RPBE//rev-vdW-DF2 predicts that the reaction Mo(PhEt)* → Mo* + PhEt* on Mo(110) (PhEt: ethylbenzene) has an activation energy from the adsorbed reactant of 0.46 eV.

optB88-vdW//rev-vdW-DF2 predicts that the surface reaction CH3CH_ads → CH3_ads + CH_ads on NbSi2(10-12), Si termination (remark: the same calculation in rev-vdW-DF2 missed its lab check) has an activation energy from the adsorbed reactant of 1.79 eV.

RPBE//rev-vdW-DF2 gives Si-Si bond scission in adsorbed Si2 to give 2 Si* on Ru(10-15) (remark: an adsorbate's atoms are at most weakly bonded to each other) an activation energy from the adsorbed reactant of 0.75 eV.

optB88-vdW//rev-vdW-DF2 predicts that the reaction Ta((CH3)3CN)(N(CH3)2)3* → Ta((CH3)3CN)(CH3NCH2)(N(CH3)2)2* + H* on Si-terminated TaSi2(10-12) (remark: the same calculation in rev-vdW-DF2 missed its lab check) has an activation energy from the adsorbed reactant of 1.34 eV and an ETS relative to the gas-phase reactant of -1.06 eV.

rev-vdW-DF2 gives dissociation of adsorbed SiF3N(CH3)2 into SiF2N(CH3)2* and F* on Si-terminated t-MoSi2(112) (tetragonal) (remark: this method missed its lab check) an activation energy from the adsorbed reactant of 0.51 eV and an ETS relative to the gas-phase reactant of -0.32 eV.

optB88-vdW//rev-vdW-DF2 predicts that the reaction cyclo[C(C)CCHCHCH]* → CCHCHCHCC* on Rh(111) (remark: the same calculation in rev-vdW-DF2 missed its lab check) has an activation energy from the adsorbed reactant of 0.71 eV.

optB88-vdW//rev-vdW-DF2 gives formation of cyclo[C(CCH)CCHCHCH]* and H* from cyclo[C(CHCH)CCHCHCH]* on the Ir(211) facet (remark: the same calculation in rev-vdW-DF2 missed its lab check) an activation energy from the adsorbed reactant of 0.75 eV.

optB88-vdW//rev-vdW-DF2 gives CH2OH* → CH2* + OH* on Co(0001) (remark: the same calculation in rev-vdW-DF2 missed its lab check) an activation energy from the adsorbed reactant of 0.52 eV.

r2SCAN+rVV10//rev-vdW-DF2 predicts that the reaction Ta((CH3)3CN)(N(CH3)2)(NH3)* → Ta((CH3)3CN)(NH3)* + N(CH3)2* on N-terminated ε-TaN(10-11) (remark: the same calculation in rev-vdW-DF2 missed its lab check) has an activation energy from the adsorbed reactant of 0.95 eV.

optB88-vdW//rev-vdW-DF2 gives the elementary step C2H4* + * → CH2CH* + H* on RuAl(100) with Al termination (remark: the same calculation in rev-vdW-DF2 missed its lab check) an activation energy from the adsorbed reactant of 1.25 eV and an ETS relative to the gas-phase reactant of 0.24 eV.

r2SCAN+rVV10//rev-vdW-DF2 predicts that the reaction hfac* → CF2C(O)CHC(CF3)O* + F* on Al-terminated θ-CuAl2(001) (hfac: hexafluoroacetylacetonate) (remark: the same calculation in rev-vdW-DF2 missed its lab check; the surface itself rearranges) has an activation energy from the adsorbed reactant of 0.28 eV.

r2SCAN+rVV10//rev-vdW-DF2 gives the elementary step SiCl3I* + * → SiCl3* + I* on CoSi2(111) with Si termination (remark: the same calculation in rev-vdW-DF2 missed its lab check) an activation energy from the adsorbed reactant of 0.48 eV and an ETS relative to the gas-phase reactant of -0.02 eV.

r2SCAN+rVV10//rev-vdW-DF2 gives cyclo[C(CH2CH3)CH2CH2CH2CH2]* + * → cyclo[C(CH2CH3)CH2CH2CH2CH]* + H* on NiAl(110) (Al/Ni-terminated) (remark: the same calculation in rev-vdW-DF2 missed its lab check) an activation energy from the adsorbed reactant of 0.25 eV.

RPBE//rev-vdW-DF2 gives the reaction Ni(cyclo[C(CHCH3)CHCHCHCH])(EtCp)* → Ni(EtCp)* + cyclo[C(CHCH3)CHCHCHCH]* on Ni/Si-terminated NiSi(111) (remark: the barrier may be far too high, as the path may not begin at the reactant's lowest pose; the top lies below the separated reactants or products) an activation energy from the adsorbed reactant of -0.03 eV.

RPBE//rev-vdW-DF2 gives the surface reaction CHOH_ads → CH_ads + OH_ads on Mo3Si(110), Si termination an activation energy from the adsorbed reactant of 0.40 eV.

r2SCAN+rVV10//rev-vdW-DF2 predicts that the reaction CH3NH* → CH2NH* + H* on Cu(111) (remark: the same calculation in rev-vdW-DF2 missed its lab check) has an activation energy from the adsorbed reactant of 1.11 eV.

optB88-vdW//rev-vdW-DF2 gives the elementary step TaCl3* + * → TaCl2* + Cl* on Al3Ta(110) with Al termination (remark: the same calculation in rev-vdW-DF2 missed its lab check) an activation energy from the adsorbed reactant of 0.34 eV and an ETS relative to the gas-phase reactant of -3.57 eV.

optB88-vdW//rev-vdW-DF2 gives the surface reaction Cp_ad → cyclo[CCHCHCHCH]_ad + H_ad on RhAl(110) terminated by Al and Rh (remark: the same calculation in rev-vdW-DF2 missed its lab check) an activation energy from the adsorbed reactant of 1.00 eV.

rev-vdW-DF2 gives the elementary step Al(CH2CHCH2)I* → Al(CH2CHCH2)* + I* at the Al/Ir-terminated (110) surface of IrAl (remark: this method missed its lab check; DFT didn't follow the whole path) an activation energy from the adsorbed reactant of 0.61 eV.

optB88-vdW//rev-vdW-DF2 gives the reaction Si2* → 2 Si* on Si-terminated tetragonal WSi2(112) (remark: the same calculation in rev-vdW-DF2 missed its lab check; the surface itself rearranges; the saddle has no imaginary mode on a rigid slab) an activation energy from the adsorbed reactant of 0.31 eV.

r2SCAN+rVV10//rev-vdW-DF2 predicts that the reaction C6H6* → cyclo[CCHCHCHCHCH]* + H* on Mo/N-terminated β-Mo2N(001) (remark: the same calculation in rev-vdW-DF2 missed its lab check) has an activation energy from the adsorbed reactant of 1.28 eV and an ETS relative to the gas-phase reactant of -1.58 eV.

RPBE//rev-vdW-DF2 gives SiCl2CH3* dissociation to SiClCH3* + Cl* over Si-terminated TiSi(210) (lattice constants b < c < a) an activation energy from the adsorbed reactant of 0.12 eV.

optB88-vdW//rev-vdW-DF2 gives the reaction CH3NH* → CH3* + NH* on Ru/Si-terminated CsCl-type RuSi(110) (remark: the same calculation in rev-vdW-DF2 missed its lab check) an activation energy from the adsorbed reactant of 1.77 eV.

RPBE//rev-vdW-DF2 gives AlH(CH3)2I(ads) → AlH(CH3)I(ads) + CH3(ads) on mixed-terminated (Al/Sc) Al3Sc(111) (remark: only an estimate, as no saddle converged; further bonds break past the saddle) an activation energy from the adsorbed reactant of 1.05 eV.

r2SCAN+rVV10//rev-vdW-DF2 gives the decomposition of surface-bound SiI3OCH(CH3)2 to surface-bound CH3CH(CH3)O and SiI3 on silicon-terminated C54-TiSi2(111) (remark: the same calculation in rev-vdW-DF2 missed its lab check; only an estimate, as no saddle converged) an activation energy from the adsorbed reactant of 0.90 eV and an ETS relative to the gas-phase reactant of 0.10 eV.

r2SCAN+rVV10//rev-vdW-DF2 predicts that WOI* → WO* + I* on W(110) (remark: the same calculation in rev-vdW-DF2 missed its lab check) has an activation energy from the adsorbed reactant of 0.27 eV.